Compound & Case & Theory & Remark & per-atom dissociation energy of the supported cluster into isolated adatoms [eV] & E$_{detach}$ (one atom to an isolated adatom) [eV] & Excess energy per atom relative to the bulk metal [eV] & E$_b$ = (E$_{slab}$ + n E$_{atom}$ − E$_{cluster}$/slab)/n [eV] \\
\hline
cluster of 2 Ru atoms on the bare (0001) surface of α-Al$_2$O$_3$ & putative global minimum, unreacted with the surface & rev-vdW-DF2 & the same calculation in r2SCAN+rVV10 missed its lab check; the flat form isn't level & 1.48 & 2.96 & 3.64 & 3.52 \\